Calculated properties

Q: What does r²SCAN+rVV10 give for monoclinic C9H6CoN8O2 in C2?
A: The E_form is 0.08 eV per atom.